Simulation summary

Task: estimate the r2SCAN on r2SCAN+rVV10 geometries result for one H2O molecule in hydrogenated amorphous silicon carbonitride (a-SiCN:H, 21 at.% H, Si46N32C26H28 cell) (at one cell's lowest site, centred 2.02 Å from the nearest atom of the undisturbed glass, closest contact H to H 1.67 Å) (remark: not checked against measurements; the glass is a bond-switching model; bonds of the glass change; for the intact gas, which may also react with the glass).
Answer: solution energy (relative to the free gas, negative if bound) -1.04 eV

Q: What does r2SCAN-D4//ωB97X-D3(BJ) give for the polar dissociation of an isolated Te(CF3)Cl molecule to Te(CF3)⁺ and Cl⁻ by electron impact (remark: not checked against measurements)?
A: The thermochemical reaction threshold ΔE(0 K) is 8.17 eV.

Task: estimate the ωB97M-V//ωB97X-D3(BJ) result for gaseous IrH (name: iridium monohydride).
Answer: spin multiplicity of the ground state 3

Task: estimate the r2SCAN result for a Zn atom (bonded to 4 O; 3.18 Å from the defect) at interstitial H (charge +1; as a hydroxyl; nearest metals Zn at 2.2 Å, Zn at 2.4 Å, Zn at 2.5 Å, Ga at 2.5 Å and In at 2.7 Å) in amorphous In-Ga-Zn oxide (In:Ga:Zn = 1:1:2) (remark: not checked against measurements; a learned potential made the glass; without the cell's charged background, about 0.2 eV higher per unit of positive charge; with the core hole its sign may differ).
Answer: Zn 1s BE shift (initial state only) vs. mean Zn BE of the defect-free film 0.04 eV and defect-induced initial-state shift in the Zn 1s binding energy of the same atom 0.34 eV